Computed values

When Ag at the coincidence interface of Mo(110) with Ta-terminated WC-type TaN(0001) (one solute atom per 1.05 nm², matched at 15:14 surface cells, rotated by 0.4°, TaN strained by 1.4% and -0.7%) is calculated with DFT-r2SCAN (remark: not checked against measurements; an idealized interface, with no sites tried inside the TaN; the host has moments that may be an artifact), the free-surface segregation energy of a solute from a substitutional site in bulk Mo to the TaN fracture surface (negative if bound) is -2.37 eV.
We ran DFT-r2SCAN on Ar at the Σ9 symmetric tilt boundary with GB plane (114) and tilt axis [11̄0] in bcc Mo (1 solute atom per 0.84 nm²) (remark: not checked against measurements) and found that its free surface segregation energy E_seg (bulk Mo substitutional reference, as-cleaved solute site, exothermic negative) is -7.73 eV.
When Fe at the coincidence boundary between Mo (001) and TiN (001) (areal solute density 1/0.79 nm⁻², commensurate 8:9 surface cells, θ = 45°, ε(TiN) = -0.7%, -0.7%) is calculated with DFT-r2SCAN (remark: not checked against measurements; an idealized interface, with no sites tried inside the TiN), the free-surface segregation energy of a solute from a substitutional site in bulk Mo to the Mo fracture surface (negative if bound) is -0.80 eV.
When Sn at the coincidence interface of Mo(110) with Ti(0001) (one solute atom per 1.05 nm², matched at 15:14 surface cells, rotated by 0.4°, Ti strained by 1.4% and -0.6%) is calculated with DFT-r2SCAN (remark: not checked against measurements; an idealized interface, with no sites tried inside the Ti; the partner has distorted; a lower, rearranged form isn't counted; the host has moments that may be an artifact), the free-surface segregation energy of a solute from a substitutional site in bulk Mo to the Mo fracture surface (negative if bound) is -2.40 eV.